Computed values

| Formula | Case | Theory | Remark | Result |
|---|---|---|---|---|
| a free-standing (011) film of 8 cation layers cut from monoclinic (P21/c) HfO2 | with 1 × (3 O replaced by 2 N) on each face per 37 Å² cell | HSE06 on r2SCAN+rVV10 geometries | not checked against measurements; the k-mesh can miss a band edge | ionisation energy (mean of both faces) 5.71 eV; electron affinity (mean of both faces) 1.48 eV; computed band gap (counting any surface states) 4.23 eV |
| freestanding Hf$_{0.5}$Zr$_{0.5}$O$_{2}$ membrane with (001) faces and 2 cation layers, derived from the polar oIII polymorph (Pca2_1) | polar c axis, layer-by-layer Hf/Zr ordering, 2 adsorbed H$_{2}$O per face per 26 Å² surface unit cell | HSE06 on r2SCAN+rVV10 geometries | this method missed its lab check; it may have no barrier to the lower form; sensitive to the arrangement of H; only metastable; the k-mesh can miss a band edge | ionisation energy (from the bulk band edge, polarization's positive face) 6.30 eV; ionisation energy (from the bulk band edge, polarization's negative face) 6.67 eV |
| a free-standing (112) film of 2 cation layers cut from anatase (I41/amd) TiO2 | bare | r2SCAN+rVV10 | not checked against measurements; the film left that phase as it relaxed, and what it became depends on the search; the k-mesh can miss a band edge | ionisation energy (mean of both faces) 8.61 eV; electron affinity (mean of both faces) 4.63 eV; computed band gap (counting any surface states) 3.98 eV |
| freestanding ZrO$_{2}$ membrane with (001) faces and 6 cation layers, derived from the polar oIII polymorph (Pca2_1) | polar axis c, with 1 × (3 O replaced by 2 N) on each face per 27 Å² cell, faces named by its polarization as cut | HSE06 on r2SCAN+rVV10 geometries | not checked against measurements; the film left that phase as it relaxed, and what it became depends on the search; the k-mesh can miss a band edge | ionisation energy (polarization's positive face) 6.93 eV; ionisation energy (polarization's negative face) 6.33 eV; electron affinity (polarization's positive face) 3.51 eV; electron affinity (polarization's negative face) 2.90 eV; computed band gap (counting any surface states) 3.43 eV |
| unsupported (10$\bar{1}$0) nanosheet of 5 cation layers taken from the wurtzite polymorph of ZnO (P6_3mc) | pristine surface | one-shot HSE06 on r2SCAN+rVV10 orbitals and geometries | this method missed its lab check; the k-mesh can miss a band edge | ionisation energy (from the bulk band edge, mean of both faces) 7.33 eV |
| isolated Al$_{2}$O$_{3}$(100) slab of 6 cation layers built from the θ phase (C2/m) | indexing cell 11.8 × 2.9 × 5.6 Å, surface cell 2×1, NH$_{3}$ coverage per face: 2 per 33 Å² | r2SCAN+rVV10 | not checked against measurements; some molecules are loosely bound and turn easily; sensitive to the arrangement of H; the k-mesh can miss a band edge | ionisation energy (mean of both faces) 5.04 eV; electron affinity (mean of both faces) 0.93 eV; computed band gap (counting any surface states) 4.10 eV |
| substrate-free SnO$_{2}$ film (tetragonal rutile, P42/mnm) with (101) orientation and 6 layers of cations | 1 × (2 N replacing 3 O) per surface in a 27 Å² cell | r2SCAN+rVV10 | not checked against measurements; the k-mesh can miss a band edge | ionisation energy (mean of both faces) 6.80 eV; electron affinity (mean of both faces) 5.54 eV; computed band gap (counting any surface states) 1.26 eV |
| unsupported (10$\bar{1}$0) nanosheet of 6 cation layers taken from the wurtzite polymorph of AlN (P6_3mc) | (2×1) cell, 2 HF(ads)/31 Å² on each side | r2SCAN+rVV10 | the same calculation in HSE06 missed its lab check; sensitive to the arrangement of H; the k-mesh can miss a band edge | ionisation energy (from the bulk band edge, mean of both faces) 8.48 eV |